Calculated properties

| Formula | Symmetry | Functional | Result |
|---|---|---|---|
| C12H10BrCuN6 | P-1 | r²SCAN+rVV10 | modulus of the bromine nuclear quadrupole coupling e²Qq/h 78.7 MHz; highest-frequency Br NQR line 43.5 MHz |
| Co1 Ge2 In3 La3 | P-62m | r2SCAN meta-GGA | 4p orbital population per Ge atom (occupied states) 2.8; E_F-referenced center of mass of the occupied Ge 4p partial DOS -2.24 eV |
| La4 O1 P2 Sb1 | Cmcm | r²SCAN+rVV10 | density of states at the Fermi level 0.42 per eV per atom |
| Y2RuGe | Amm2 | r2SCAN meta-GGA | single-crystal elastic constant C11 112 GPa; single-crystal elastic constant C12 83.7 GPa; single-crystal elastic constant C13 77.8 GPa; single-crystal elastic constant C22 140 GPa; single-crystal elastic constant C23 55.6 GPa; single-crystal elastic constant C33 123 GPa |
| Sc6Fe2Ag | Immm | r2SCAN meta-GGA | closest Fe–Fe contact distance 2.18 Å; NN Sc–Fe separation 2.62 Å; NN Sc–Ag separation 2.88 Å |
| Co2 Ir9 Ru1 | P4/mmm | r2SCAN meta-GGA | mean atoms-in-molecules (AIM) charge on Co 0.62 e; mean atoms-in-molecules (AIM) charge on Ru 0.41 e; mean atoms-in-molecules (AIM) charge on Ir -0.18 e |
| Ag1 Pd2 Zn9 | P4/mmm | r2SCAN meta-GGA | average volume of palladium atoms by Bader partitioning 17.6 Å³; average volume of silver atoms by Bader partitioning 17.6 Å³; average volume of zinc atoms by Bader partitioning 13.0 Å³ |
| Cl8 Cr1 Cs5 | Cmmm | r²SCAN+U+rVV10 | magnetic moment at the Cr site 2.76 μ_B |
| In3 S1 Y5 | P6_3/mcm | r2SCAN meta-GGA | electric field gradient V_zz at In 15.3 ×10²¹ V/m²; quadrupole asymmetry parameter for indium 0.31; modulus of the indium nuclear quadrupole coupling e²Qq/h 286 MHz; highest-frequency In NQR line 47.4 MHz; electric field gradient V_zz at S -1.68 ×10²¹ V/m²; quadrupole asymmetry parameter for sulfur 0.00 |
| Ag2 O5 Se1 | Pnnm | r2SCAN meta-GGA | effective hole mass parallel to a 0.63 m₀; effective hole mass along the crystallographic c axis 2.4 m₀; hole eff. mass (b direction) 4.4 m₀ |
| TlCaTiBr6 | C2/c | r²SCAN+U+rVV10 | E_hull 40 meV per atom; calculated density 4.25 g/cm^3; formation energy with SOC -1.566 eV atom⁻¹ |
| La8 P3 Se1 Te4 | R-3m | r²SCAN+rVV10 | DOS at E_F with SOC 0.39 per eV per atom |